Simulation summary

LAK run on SnGe4C (Cm) finished: mean density of states in a window of roughly ±0.4 eV centred on EF = 0.093 states/eV per atom
hybrid DFT (HSE06) run on TmNi2P2 (I4/mmm) finished: mean density of states in a window of roughly ±0.2 eV centred on EF = 0.630 states/eV per atom, electron spin polarization in an energy window around EF = -56.15 %, highest spin moment of any atom = 1.307 μ_B
DFT (PBEsol) run on CuPtF6 (R-3), (10-10) surface, film thickness 7.2 Å finished: net spin moment = 0.22 μ_B/atom
r2SCAN+SOC run on rhombohedral BaBiO3 (remark: doubtful) finished: calculated largest energy gap near the Fermi level = 0.690 eV
HISS run on InSbCl6 (P312), neutral native chlorine interstitial, calculated in a cell of 24 atoms (remark: doubtful) finished: calculated largest energy gap near the Fermi level = 1.982 eV
mBEEF run on BaMgY2O5 (Immm), (100) surface, film thickness 3.8 Å finished: calculated bandgap energy = 2.92 eV
HLE17 run on Rb4AuBr2Cl (P2/m) finished: calculated bandgap energy = 4.10 eV
DFT (r2SCAN) run on WRhPt3Ni (Cmcm), (010) surface, film thickness 14.0 Å finished: average distance from each atom to its closest neighbor = 2.630 Å, slab thickness between the outermost nuclei = 12.60 Å, shortest interatomic distance = 2.499 Å
PET-OMat-S (machine-learned potential) run on Y4InSe3 (I4/mmm) finished: V/N = 25.7 Å^3/atom
PET-MAD-S 1.6 (machine-learned potential) run on HfCu2Al (P63/mmc), germanium on the aluminum site, 1/8 substitution finished: energy of substitution = 0.22 eV
DFT (PBEsol) run on D03 Fe3Al, zirconium on the aluminum site, 1/8 substitution finished: mean density of states in a window of roughly ±0.4 eV centred on EF = 1.012 states/eV per atom, electron spin polarization in an energy window around EF = -19.78 %, total spin magnetic moment of the cell = 45.34 μ_B, highest spin moment of any atom = 2.349 μ_B
DFT (PBEsol) run on La2MnPd3Sb4 (C222), Sn substituting for Sb (site 2 of 3), 1 in 12 (remark: not the ground state) finished: mean density of states in a window of roughly ±0.4 eV centred on EF = 0.564 states/eV per atom, electron spin polarization in an energy window around EF = -29.25 %, total spin magnetic moment of the cell = 11.37 μ_B, highest spin moment of any atom = 3.545 μ_B